MoNi3 (space group Pmmn), (100) surface, 8.3 Å film
functional: EAM (force field)
γ_surf: 1.7 J m-2

tetragonal MgCuO2(001) surface (space group #141), 6.8 Å thick film
functional: MACE-MPA-0 (machine-learned potential)
γ_surf: 0.3 J m-2

Ni3Sn (space group Pmmn), (100) surface, 4.2 Å film
functional: PBEsol
γ_surf: 1.6 J m-2

In2AsSb (space group R-3m), (11-20) surface, 6.2 Å film
functional: PBE
γ_surf: 0.5 J m-2

tetragonal ordered Ge0.5Si0.5O2(110) surface (space group #109), 8.6 Å thick film
functional: rigid-ion Morse (force field)
γ_surf: 1.9 J m-2

wurtzite magnesium sulphide(10-10) surface, 10.5 Å thick film
functional: MACE-MPA-0 (machine-learned potential)
γ_surf: 0.5 J m-2

In2ScAlAs4 (space group P3m1), (11-20) surface, 10.6 Å film
functional: PET-MAD-S 1.6 (machine-learned potential)
γ_surf: 0.6 J m-2

cubic zirconium mononitride(110) surface, 6.5 Å thick film
functional: SevenNet-0 (machine-learned potential)
γ_surf: 2.0 J m-2

trigonal ordered Sn1.5Ge0.5C(11-20) surface (space group #156), 5.7 Å thick film
functional: r2SCAN
γ_surf: 0.6 J m-2

NbAs (space group I41md), (100) surface, 3.5 Å film
functional: PET-OMat-S (machine-learned potential)
γ_surf: 1.7 J m-2

monoclinic ordered Sb2S1.5Te1.5(010) surface (space group #12), 6.1 Å thick film
functional: PBEsol
remark: doubtful: it includes the strain energy of another functional's geometry
γ_surf: 0.6 J m-2

tetragonal ordered Mg0.2Hg0.8S(100) surface (space group #119), 4.1 Å thick film
functional: PBE+D3
remark: doubtful: it includes the strain energy of another functional's geometry
γ_surf: 0.5 J m-2

tetragonal Ni2MnGa(100) surface (space group #139), 3.7 Å thick film
functional: PBEsol
γ_surf: 2.1 J m-2

orthorhombic NbMo(010) surface (space group #65), 9.2 Å thick film
functional: AM05
remark: doubtful: it includes the strain energy of another functional's geometry
γ_surf: 2.8 J m-2

cubic LiRh2As(110) surface (space group #225), 4.1 Å thick film
functional: LDA
remark: doubtful: it includes the strain energy of another functional's geometry
γ_surf: 1.4 J m-2

orthorhombic AlBN2(010) surface (space group #26), 20.1 Å thick film
functional: PBE
remark: doubtful: it includes the strain energy of another functional's geometry
γ_surf: 2.8 J m-2

rhombohedral ZnSiAsBi(11-20) surface (space group #160), 8.3 Å thick film
functional: PET-OMAD-S (machine-learned potential)
γ_surf: 0.6 J m-2

tetragonal tantalum disilicide(001) surface (space group #139), 4.1 Å thick film
functional: PET-OMAD-S (machine-learned potential)
γ_surf: 2.1 J m-2

orthorhombic ordered Hf0.5Ti0.5N(010) surface (space group #59), 8.8 Å thick film
functional: MACE-MPA-0 (machine-learned potential)
γ_surf: 1.3 J m-2

fluorite cadmium(II) fluoride(110) surface (space group #225), 5.6 Å thick film
functional: LDA
γ_surf: 0.8 J m-2

orthorhombic zinc germanium dinitride(010) surface (space group #33), 9.7 Å thick film
functional: PBE
γ_surf: 1.6 J m-2

Hf2PtNiSn2 (space group R3m), (11-20) surface, 8.7 Å film
functional: PET-OMat-S (machine-learned potential)
γ_surf: 1.7 J m-2

Hf2ZrCN2 (space group P-3m1), (10-10) surface, 8.4 Å film
functional: PBEsol
γ_surf: 3.1 J m-2

tetragonal ordered Ga0.4Al0.6P0.2As0.8(100) surface (space group #119), 6.0 Å thick film
functional: PET-MAD-S 1.6 (machine-learned potential)
γ_surf: 0.9 J m-2

monoclinic ordered Ge0.5Sn0.5O2(001) surface (space group #14), 10.3 Å thick film
functional: r2SCAN+D3(BJ)-ATM
remark: doubtful: it includes the strain energy of another functional's geometry
γ_surf: 1.7 J m-2

tetragonal niobium diarsenide(110) surface (space group #139), 12.0 Å thick film
functional: r2SCAN
remark: doubtful: it includes the strain energy of another functional's geometry
γ_surf: 0.7 J m-2

wurtzite gallium(III) arsenide(10-10) surface (space group #186), 17.5 Å thick film
functional: SevenNet-0 (machine-learned potential)
γ_surf: 0.5 J m-2
expt.: GaAs (F-43m): surface energy = 0.76 J/m² ((110) face, fracture surface energy)

rhombohedral HfSiC2(11-20) surface (space group #160), 8.3 Å thick film
functional: PBE
γ_surf: 1.5 J m-2

cubic PdRu3(111) surface (space group #221), 8.7 Å thick film
functional: PBEsol
γ_surf: 2.5 J m-2

Nb2V2CN3 (space group Imm2), (100) surface, 7.2 Å film
functional: PBE
remark: doubtful: it includes the strain energy of another functional's geometry
γ_surf: 2.8 J m-2

tetragonal CoNiCu(110) surface (space group #107), 3.5 Å thick film
functional: PBEsol
γ_surf: 2.4 J m-2

orthorhombic Ga3PAs2(100) surface (space group #31), 7.9 Å thick film
functional: PBEsol
γ_surf: 0.7 J m-2